formula & case & functional & remark & isotropic ²⁹Si hyperfine coupling a [MHz] & axial ²⁹Si hyperfine coupling b (A∥ = a + 2b) [MHz] \\
\hline
diamond cubic Si & $\mathrm{C_{i}}$ center, charge +1, spin 1/2, about C2v symmetry, nucleus: Si with 4 Si at 2.29 to 2.36 Å, 3.39 Å from the atom with the most spin, mean of 2 alike & HSE06 & the isotropic part lacks core polarization & -32.8 & -6.05 \\
4H-SiC & nearest-neighbor $\mathrm{P_{C}}$–$\mathrm{H_{i}}$ pair, 4H polytype, charge +1, spin 1/2, on the hexagonal site of C, about Cs symmetry, nucleus: Si with 3 C at 1.85 Å and 1 P at 2.15 Å, 2.48 Å from the atom with the most spin, mean of 2 alike & DD-PBE0 on HSE06 geometries & this charge is never the stable one; the isotropic part lacks core polarization & -25.4 & -2.99 \\